First-principles data

Task: estimate the r2SCAN result for CaYRh4Sn2 in P-6m2.
Answer: V/N 19.7 Å³/atom

Task: estimate the r2SCAN result for ZnBiP14 in #62.
Answer: unsigned quadrupole coupling constant (QCC) of Bi 644 MHz and Bi NQR frequency ν_NQR (highest line) 107 MHz

Task: estimate the HSE06 result for Rb2UO2F4 in C2/m.
Answer: theoretical band gap 5.01 eV

Q: What does r2SCAN give for BaNbO(IO3)5 in Cc?
A: The n(Ba 5p) per atom summed over filled states is 5.9, the centroid of the occupied Ba 5p PDOS (E_VBM = 0) is -9.82 eV, the n(Nb 4d) per atom summed over filled states is 2.6, the centroid of the occupied Nb 4d PDOS (E_VBM = 0) is -3.46 eV, the n(I 5p) per atom summed over filled states is 2.2 and the centroid of the occupied I 5p PDOS (E_VBM = 0) is -4.88 eV.

Task: estimate the r2SCAN result for BaAg2CuF8 in #82.
Answer: B/G 5.14, longitudinal acoustic velocity 3.72 km/s, transverse sound velocity 1.46 km/s, Debye sound velocity v_D 1.66 km/s, T_Debye 205 K and minimum lattice contribution to the thermal conductivity 0.64 W m-1 K-1

Task: estimate the r2SCAN+U result for MnGaRuO6 in P42nm.
Answer: V/N 10.0 Å³/atom

Task: estimate the HSE06 result for CsUTiTe5 in #51.
Answer: theoretical band gap 0.00 eV

Task: estimate the r2SCAN+rVV10 result for C16H15ClN2O2S in P-1.
Answer: hole mass 8° off [1−10] 15 m_e and hole mass 9° off [110] 38 m_e